Simulation summary

According to r2SCAN+rVV10, C10H9IO2S in P-1 has a principal component of the electric field gradient at the sulfur site of -20.3 ×10²¹ V/m², an asymmetry parameter of the electric field gradient at S of 0.21, a modulus of the sulfur nuclear quadrupole coupling e²Qq/h of 34.0 MHz, a maximum sulfur nuclear quadrupole resonance (NQR) frequency of 17.1 MHz, a principal component of the electric field gradient at the iodine site of 111 ×10²¹ V/m² and an asymmetry parameter of the electric field gradient at I of 0.05.

At the r2SCAN+rVV10 level, orthorhombic ordered Ta$_{0.5}$Nb$_{0.5}$WS$_{4}$ in Pmm2, no. 25 shows a calculated E$_{g}$^SOC of 0.00 eV.

According to r2SCAN+rVV10, CeBa3Se7 in Imm2, No. 44 has an electron m* (∥ a) of 12 m0.

According to r2SCAN meta-GGA, tetragonal ordered YCu$_{2}$Sn$_{0.5}$Ge$_{1.5}$ in P$\bar{4}$m2, no. 115 has a nearest-neighbour bond length d(Cu–Ge) of 2.34 Å, a nearest-neighbour bond length d(Cu–Sn) of 2.58 Å and a nearest-neighbour bond length d(Y–Ge) of 3.08 Å.

According to r2SCAN meta-GGA, antiperovskite Mn$_{3}$IrN has an absorption cross section per unit volume of a small sphere in water from 400 to 700 nm of 12 μm²/μm³ and an absorption cross section per unit volume of a small sphere in water from 700 to 1350 nm of 4.4 μm²/μm³.

According to r2SCAN+rVV10, triclinic Cr(N$_{2}$H$_{5}$)$_{2}$(SO$_{4}$)$_{2}$ in P$\bar{1}$, no. 2 has a conduction-band effective mass at 20° from the c axis of 3.6 m0 and an effective mass of electrons at an angle of 17° to [1$\bar{1}$1] of 9.1 m0.

According to r2SCAN meta-GGA, tetragonal Sc$_{5}$Au$_{4}$Zn in P4/mmm, no. 123 has a hyperbolic window width of 0.00 eV and an average interband dielectric loss factor ε″ over the 800–2500 nm band of 24.

According to r2SCAN+U, trigonal CdRhPuO$_{6}$ in P$\bar{3}$1c, no. 163 has a number of 4d electrons per cadmium atom in filled states of 9.9, a Cd 4d-band center vs. VBM (occupied states) of -7.14 eV, a number of 4d electrons per rhodium atom in filled states of 7.1, a Rh 4d-band center vs. VBM (occupied states) of -2.87 eV, a number of 6d electrons per plutonium atom in filled states of 1.6 and a Pu 6d-band center vs. VBM (occupied states) of -4.72 eV.

At the r2SCAN+rVV10 level, trigonal Ni$_{2}$RhTe$_{6}$ in P$\bar{3}$1m, no. 162 shows an average QTAIM charge of Ni of 0.07 e, an average QTAIM charge of Rh of -0.23 e and an average QTAIM charge of Te of 0.01 e.

At the r2SCAN meta-GGA level, tetragonal Mg$_{2}$Ag$_{9}$In in P4/mmm, no. 123 shows a CIELAB lightness L* of 89, a CIE 1976 a* coordinate of 5, a b* (CIELAB color) of 12 and a CIELAB chroma C* of 13.

At the r2SCAN+rVV10 level, orthorhombic Cs$_{2}$ReO$_{3}$Cl$_{3}$ in Pnma, no. 62 shows an electron effective mass m$_{e}$* along the b direction of 3.2 m0.

At the r2SCAN meta-GGA level, orthorhombic PaFeH$_{5}$ in Immm, no. 71 shows a N(E$_{F}$) including spin-orbit coupling of 0.40 per eV per atom.